DFT results

When spinel MgS4Sc2 is calculated with PET-OMat-S (machine-learned potential), the formation enthalpy is -1.79 eV per atom.
We ran DFT (PBEsol) on Au6BiIn2Sb3 (space group Pm) and found that its formation enthalpy is -0.12 eV per atom.
When Ag2I6Te (space group R-3) is calculated with PET-OMat-S+D3(BJ) (machine-learned potential), the formation enthalpy is -0.45 eV per atom.
We ran DFT (r2SCAN) on Co3Ge4 (space group C2/m) and found that its formation enthalpy is 0.00 eV per atom.
We ran r²SCAN+rVV10 on La4O12Ti3 (space group R-3) (remark: doubtful: it includes the strain energy of another functional's geometry) and found that its formation enthalpy is -3.76 eV per atom.
When ordered Sn0.5GeSi3.5C (space group Cm) is calculated with WC (remark: doubtful: it includes the strain energy of another functional's geometry), the formation enthalpy is 0.26 eV per atom.
When CdGeK2S2Se2 (space group C2) is calculated with DFT (r2SCAN), the formation enthalpy is -0.99 eV per atom.
When Co3NiTaZr (space group R3m) is calculated with RPA@PBEsol (remark: doubtful: it includes the strain energy of another functional's geometry), the formation enthalpy is -0.21 eV per atom.